Calculated properties

Co2 Ga3 [P-3m1] by DFT (r2SCAN) => formation energy -0.16 eV atom⁻¹
Fe1 Ge1 Si1 [Cmce], (110) slab, no spin by DFT (r2SCAN) => work function φ 4.95 eV
O4 Sc3 [P-3m1] by DFT (r2SCAN) => volume per atom 12.7 Å^3/atom
MgMnTa2Se6 [P3] by r2SCAN+rVV10 (remark: the magnetic order is undecided) => net magnetic moment μ 0.25 μB per atom
Cs1 S4 Ta1 [P-1] by hybrid DFT (HSE06) => calculated electronic band gap 1.81 eV
Bi1 F6 K1 Tl1 [P2₁/c] by hybrid DFT (HSE06) => calculated electronic band gap 2.63 eV
GeRu2O7 [Pnma] by r2SCAN+rVV10 => crystal density 5.83 g cm⁻³, E_hull (compound itself excluded from the hull) 86 meV/atom, cohesive energy 4.98 eV atom⁻¹
Fe1 Mn1 O8 V2 [P1] by r2SCAN+U => formation energy -2.08 eV atom⁻¹